crystal	symmetry	system	functional	result
CaYS2	C2/m	-	SG4	density of states within about 0.4 eV of the Fermi level 0.331 states/eV per atom
W2C	P-31m	Mo substituting for W, 1 in 18	hybrid DFT (HSE06)	density of states within about 0.4 eV of the Fermi level 0.446 states/eV per atom
CaAg6In6	C2/m	Zn substituting for Ag (site 1 of 2), 1 in 12	r2SCAN+rVV10	density of states within about 0.4 eV of the Fermi level 0.301 states/eV per atom
SnGe6Si	R3m	neutral Sn interstitial, 32-atom cell	DFT (r2SCAN)	density of states within about 0.4 eV of the Fermi level 0.127 states/eV per atom
ScTiO	P4/nmm	W_Ti, 1/8 substitution	mBEEF	density of states within about 0.4 eV of the Fermi level 0.709 states/eV per atom
MgRhCu2	P4/mmm	neutral Cu_Rh, calculated in a cell of 32 atoms	hybrid DFT (HSE06)	density of states within about 0.4 eV of the Fermi level 0.268 states/eV per atom
PtPbAsO6	P312	-	WC	density of states within about 0.4 eV of the Fermi level 0.388 states/eV per atom
Ti4Ir4SiGe3	Pm	-	DFT (PBEsol)	density of states within about 0.4 eV of the Fermi level 0.665 states/eV per atom; energy of mixing from TiIrSi and TiIrGe in the Pnma structure -1.450 meV/atom
Mg2Co3O8	C2/m	-	DFT (PBEsol)	density of states within about 0.4 eV of the Fermi level 0.578 states/eV per atom; spin polarisation near the Fermi level -65.84 %; largest spin moment on one atom 0.728 μB
Ni6InSn	P-6m2	-	DFT (r2SCAN)	density of states within about 0.4 eV of the Fermi level 1.059 states/eV per atom
ordered Hf0.5Ti0.5Al	P4/mmm	neutral H_i, calculated in a cell of 32 atoms	r2SCAN+SOC	density of states within about 0.4 eV of the Fermi level 0.687 states/eV per atom
Co6LiZnGa4	I4/mmm	-	HISS	density of states within about 0.4 eV of the Fermi level 0.248 states/eV per atom
BaPdP	P2_13	neutral V_P, calculated in a cell of 24 atoms	DFT (r2SCAN)	density of states within about 0.4 eV of the Fermi level 0.438 states/eV per atom
HfNb3C4	Cmmm	-	DFT (r2SCAN)	density of states within about 0.4 eV of the Fermi level 0.322 states/eV per atom
HfTa5W6	C2/m	-	mBEEF	density of states within about 0.4 eV of the Fermi level 0.876 states/eV per atom
Ca4Mg3	R-3	neutral Ca vacancy (next to 2 Ca and 6 Mg), 28-atom cell	DFT (r2SCAN)	density of states within about 0.4 eV of the Fermi level 0.851 states/eV per atom